Computed values

1. Al(C2H5)3 adsorbed on the Al-terminated Al3Ta(110) surface pre-covered by 5.7 Br nm⁻², lateral cell area: 1.4 nm²: rev-vdW-DF2 (remark: this method missed its lab check on clean surfaces; an adsorbed state may be short-lived; it may split as it lands; it binds differently on the clean surface) adsorption energy penalty vs. the clean surface (positive = weaker binding) 0.19 eV
2. NO adsorbed on Ru(0001) precovered with 1.3 dmpd per nm², 1.59 nm² cell, dmpd: 2,4-dimethylpentadienyl: r²SCAN+rVV10//rev-vdW-DF2 (remark: the same calculation in rev-vdW-DF2 missed its lab check on clean surfaces; the clean surface's cell may differ in width) adsorption energy penalty vs. the clean surface (positive = weaker binding) -0.15 eV
3. adsorbed HCOO on Mo(110) with preadsorbed (CH3)3CN at 2.9 per nm², lateral cell area: 1.75 nm²: rev-vdW-DF2 (remark: this method missed its lab check on clean surfaces; the clean surface's cell may differ in width) adsorption energy penalty vs. the clean surface (positive = weaker binding) 0.16 eV
4. Sc(acac)3 adsorbed on Al/Sc-terminated Al3Sc(111) precovered with 15.3 Al per nm², 2.03 nm² cell, acac: acetylacetonate: optB88-vdW//rev-vdW-DF2 (remark: the same calculation in rev-vdW-DF2 missed its lab check on clean surfaces; the surface itself rearranges; an adsorbed state may be short-lived; it binds differently on the clean surface) adsorption energy penalty vs. the clean surface (positive = weaker binding) 0.67 eV